Calculated properties

| Formula | Case | Functional | Remark | ⁶⁷Zn NMR quadrupolar coupling parameter C_Q [MHz] |
|---|---|---|---|---|
| a-Ga-Zn-O (cation ratio Ga:Zn = 1:5) | Zn atom (bonded to 4 O at 1.89 to 2.11 Å) (the 3rd highest in coupling of 3 such), defect-free, quenched sample 3 | HSE06 on r2SCAN geometries | such values missed their lab check; a learned potential made the glass | -29.9 |